First-principles data

layered hexagonal (held flat) Al0.75Sc0.25N with Zn on 8.33% of the cation sites and Zr on 8.33% of the cation sites, stress-free, one quasi-random Al28Sc12Zr4Zn4N48 cell by DFT (PBEsol) (remark: the same calculation in HSE06 missed its lab check) -> calculated band gap (counting any defect levels) 1.2 eV
Eu-doped tetragonal (P42/nmc) HfO2 with Eu on 6.25% of cation sites and compensating vacancies on 1.56% of O sites, stress-free, one quasi-random Hf30Eu2O63 cell by HSE06 on r²SCAN+rVV10 geometries (remark: not checked against measurements; the tetragonal cell is distorted, and is tetragonal only on average; 4f levels left out) -> calculated band gap (counting any defect levels) 6.0 eV
polar orthorhombic (Pca21) ZrO2 with Y on 12.5% of the cation sites and compensating vacancies on 3.12% of the O sites, (001) film at +2% biaxial strain, one quasi-random Zr28Y4O62 cell, uniform polarization reversal with the polar and spacer layers swapping roles by HSE06 on r²SCAN+rVV10 geometries (remark: a more distorted form of the stress-free polar phase is lower) -> calculated band gap (at the transition state) 5.0 eV
Ca/O co-substituted wurtzite Al0.75Sc0.25N (4.17% of cation sites Ca, 4.17% of anion sites O), stress-free, one quasi-random Al34Sc12Ca2N46O2 cell by DFT (PBEsol) (remark: the same calculation in HSE06 missed its lab check) -> calculated band gap (counting any defect levels) 3.1 eV
Ba,W co-doped antipolar orthorhombic Pbca ZrO2 with 6.25% Ba and 6.25% W on the cation sites, stress-free, one quasi-random Zr28Ba2W2O64 cell by HSE06 on r²SCAN+rVV10 geometries (remark: not checked against measurements) -> calculated band gap (counting any defect levels) 3.5 eV
Zn-Ge co-doped wurtzite GaN with 25% Zn and 25% Ge on the cation sites, stress-free, one quasi-random Ga24Zn12Ge12N48 cell by r2SCAN meta-GGA (remark: the same calculation in HSE06 missed its lab check) -> calculated band gap (counting any defect levels) 1.0 eV
rock salt AlN with Ca on 12.5% of the cation sites and compensating vacancies on 4.17% of the N sites, stress-free, one quasi-random Al42Ca6N46 cell by DFT (PBEsol) (remark: the same calculation in HSE06 missed its lab check) -> calculated band gap (counting any defect levels) 1.5 eV
layered hexagonal (held flat) AlN with Ca on 4.17% of the cation sites and Sn on 4.17% of the cation sites, stress-free, one quasi-random Al44Ca2Sn2N48 cell by HSE06 on r²SCAN+rVV10 geometries (remark: this method missed its lab check) -> calculated band gap (counting any defect levels) 3.8 eV
SnS-type SnSiTe2 monolayer, SiTe side up and SnTe side down, relaxed from a polar start by DFT (PBEsol) (remark: not checked against measurements; another form is lower than the polar one) -> calculated band gap 0.5 eV
bilayer of SnSSe (S-Sn-Se from the bottom) in AbC BcA stacking, sites lettered from the bottom, anions in capitals by optB86b-vdW (remark: not checked against measurements) -> calculated band gap 0.5 eV
Sc-doped m-ZrO2 (P21/c), 12.5 cat% Sc, with 3.12% compensating O vacancies, clamped to the polar phase's (001) plane at +2% biaxial strain, in its own lowest orientation, one quasi-random Zr28Sc4O62 cell by DFT-LDA (remark: not checked against measurements) -> calculated band gap (counting any defect levels) 3.4 eV
Zn-Ge co-doped wurtzite GaN with 16.7% Zn and 16.7% Ge on the cation sites, stress-free, one quasi-random Ga32Zn8Ge8N48 cell, uniform polarization reversal through the layered hexagonal structure by HSE06 on r²SCAN+rVV10 geometries -> calculated band gap (at the transition state) 2.0 eV